DFT results

Q: What does DFT-LDA give for a neutral Se-on-Te antisite defect (SeTe) (site 1 of 2) in a sheet of Al8Te4SeS3 (32-atom cell, from the pure elements) (remark: doubtful: it includes the strain energy of another functional's geometry)?
A: The formation energy is -0.87 eV.

Task: estimate the BLYP result for a neutral O vacancy (site 1 of 2) in Li2TaNbO6 [R3] (40-atom cell, from the pure elements) (remark: doubtful: it includes the strain energy of another functional's geometry).
Answer: formation energy 6.25 eV

Q: What does PET-OMat-S+D3(BJ) (machine-learned potential) give for a neutral Zn-site vacancy (VZn) in B4 zinc oxide (36-atom cell, Zn-rich)?
A: The formation energy is 5.47 eV.

Q: What does DFT (PBEsol) give for a neutral Cd-site vacancy (VCd) (site 3 of 4) in trigonal Cd4Zn2S3Se3 [P3m1, No. 156] (36-atom cell, from the pure elements)?
A: The formation energy is 2.96 eV.

Q: What does DFT (PBE) give for neutral interstitial Si (Si_i) in cubic ordered Si0.375Ge0.625 [P-43m, No. 215] (32-atom cell, Si-rich)?
A: The formation energy is 3.67 eV.

Q: What does DFT (PBEsol) give for a neutral Ge vacancy (next to 1 Ge and 3 Si) in SiGe [R3m] (under +2.4% of biaxial strain in the (0001) plane ({111} on the underlying cubic axes), 32-atom cell, Si-rich)?
A: The formation energy is 3.60 eV.

Task: estimate the r2SCAN meta-GGA result for neutral interstitial Ta (Ta_i) in trigonal TaNbSi2C4 [P3m1, No. 156] (32-atom cell, from the pure elements).
Answer: formation energy 2.48 eV

Q: What does DFT (PBE) give for neutral interstitial P (P_i) in cubic ordered Al0.75In0.25P [P-43m, No. 215] (32-atom cell, from the pure elements) (remark: doubtful: it includes the strain energy of another functional's geometry)?
A: The formation energy is 3.51 eV.

Q: What does DFT (PBEsol) give for a neutral Te vacancy (next to 4 Mg) in MgCdZnTe3 [P3m1] (48-atom cell, from the pure elements)?
A: The formation energy is 3.27 eV.

Q: What does MACE-MPA-0 (machine-learned potential) give for a neutral Co-on-Mn antisite defect (CoMn) in monoclinic MnCoSb6 [C2/m, No. 12] (32-atom cell, from the pure elements)?
A: The formation energy is -0.70 eV.

Q: What does SevenNet-l3i5 (machine-learned potential) give for a neutral B-on-Al antisite defect (BAl) in monoclinic AlBN2 [Cm, No. 8] (32-atom cell, from the pure elements) (remark: doubtful: it includes the strain energy of another functional's geometry)?
A: The formation energy is 1.03 eV.

Q: What does PBE+D3(BJ) give for a neutral Se-site vacancy (VSe) (site 2 of 3) in trigonal In3GaSe3S [P3m1, No. 156] (32-atom cell, from the pure elements) (remark: doubtful)?
A: The formation energy is 2.04 eV.